CoMnPd in I4mm, No. 107 | PET-OMat-S (machine-learned potential) | formation energy: 0.03 eV/atom
AlIn5Pt3 in P3m1, No. 156 | PBEsol | formation energy: -0.51 eV/atom